## Ta₃PtB₄ in P-6m2, no. 187
GGA-PBE results
density: 14.39 g/cm³
E_compound − E_competing phases: 67 meV per atom
cohesive energy per atom: 7.54 eV/atom
DOS(EF): 0.42 per eV per atom